Computed values

compound  symmetry  system  method  remark  defect formation enthalpy ΔH_f [eV]
Co4Ir2TaTi  Pmm2  neutral tantalum on the iridium site (TaIr) (next to 6 Co, 2 Ir, 2 Ta and 2 Ti), supercell size: 32 atoms, reference: pure elements  DFT (PBEsol)  -  1.02
Ga7InP2As6  P1  neutral gallium vacancy (VGa) (site 5 of 7), supercell size: 32 atoms, reference: pure elements  DFT (PBEsol)  doubtful  3.54
Zn4Pt4Mg5  P-1  neutral platinum vacancy (VPt), supercell size: 26 atoms, reference: pure elements  HSE06 hybrid DFT  doubtful: it includes the strain energy of another functional's geometry  1.95
MnCuTe2  P-4m2  neutral manganese on the tellurium site (MnTe), supercell size: 32 atoms, reference: pure elements  DFT (PBEsol)  -  2.82
Zn2SrBa  P4/mmm  neutral hydrogen interstitial defect (H_{i}), supercell size: 32 atoms, reference: pure elements  HSE06 hybrid DFT  doubtful: it includes the strain energy of another functional's geometry  -0.35
Sc2IrCo  Fm-3m  neutral Co-on-Ir antisite, 32-atom cell, from the pure elements  DFT (PBEsol)  -  1.43
V2MnBaK2O8  P-3m1  neutral barium on the potassium site (Ba_{K}), supercell size: 28 atoms, reference: pure elements  r2SCAN+rVV10  -  -0.98
Ga3LaMg4  P4/mmm  neutral gallium vacancy (VGa) (9-fold site), supercell size: 32 atoms, reference: pure elements  DFT (PBEsol)  -  1.74
La4BiTe7  P-4m2  neutral Te vacancy (site 1 of 5), 24-atom cell, from the pure elements  HSE06 hybrid DFT  doubtful: it includes the strain energy of another functional's geometry  2.15
Al2InNP2  Imm2  neutral phosphorus vacancy (VP), supercell size: 30 atoms, reference: pure elements  HSE06 hybrid DFT  doubtful: it includes the strain energy of another functional's geometry  3.81
Pt2WTiSi4  P4/mmm  neutral platinum vacancy (VPt) (next to 2 Pt, 8 Si and 4 W), supercell size: 32 atoms, reference: pure elements  HSE06 hybrid DFT  doubtful: it includes the strain energy of another functional's geometry  2.05
Ag3CrS4  I-42m  neutral sulfur vacancy (VS), supercell size: 32 atoms, reference: pure elements  r2SCAN meta-GGA  doubtful: the run may have ended in a false, metastable or unconverged electronic or spin state  2.29
Al2Se3  P3m1  neutral hydrogen interstitial defect (H_{i}), Se-rich limit, 45-atom supercell  PBEsol+D3  doubtful: it includes the strain energy of another functional's geometry  1.09
Ga2SSe2  Cc  neutral selenium vacancy (VSe) (site 1 of 2), supercell size: 30 atoms, reference: pure elements  DFT-LDA  doubtful: it includes the strain energy of another functional's geometry  2.76
Ti5Se8  C2/m  neutral boron interstitial defect (B_{i}), Se-rich limit, 26-atom supercell  rev-vdW-DF2  doubtful: it includes the strain energy of another functional's geometry  2.25
Mg3Y3CuZnGa  P3  neutral Y interstitial, 27-atom cell, from the pure elements  PET-OMAD-S (machine-learned potential)  -  2.80
GaZn8Mg3  Cm  neutral magnesium vacancy (VMg) (next to 1 Ga, 3 Mg and 12 Zn), supercell size: 36 atoms, reference: pure elements  r2SCAN+D3(BJ)-ATM  -  1.06
TiHf2Se3Te3  P3m1  neutral tellurium vacancy (VTe) (site 1 of 3), supercell size: 36 atoms, reference: pure elements  HSE06+D3(BJ)  doubtful: it includes the strain energy of another functional's geometry  3.74
BiAgPd6  P4/mmm  neutral native silver interstitial (Ag_{i}), supercell size: 32 atoms, reference: pure elements  r2SCAN+SOC  doubtful: it includes the strain energy of another functional's geometry  3.66
PtCo3  I4/mmm  neutral platinum vacancy (VPt), Co-rich limit, 32-atom supercell  MACE-MPA-0 (machine-learned potential)  -  2.08
Zr8N2O  C2/m  neutral zirconium vacancy (VZr) (3-fold site), supercell size: 33 atoms, reference: pure elements  r2SCAN+SOC  doubtful: it includes the strain energy of another functional's geometry  4.34
Cu2Fe2La3Si4  Immm  neutral copper on the lanthanum site (CuLa) (15-fold site), supercell size: 33 atoms, reference: pure elements  HSE06 hybrid DFT  doubtful: it includes the strain energy of another functional's geometry  3.57
SnCdPb3S5  Cm  neutral hydrogen interstitial defect (H_{i}), supercell size: 30 atoms, reference: pure elements  WC  doubtful: it includes the strain energy of another functional's geometry  1.09
BiAgSr2  Fm-3m  neutral strontium vacancy (VSr), supercell size: 32 atoms, reference: pure elements  r2SCAN meta-GGA  -  2.15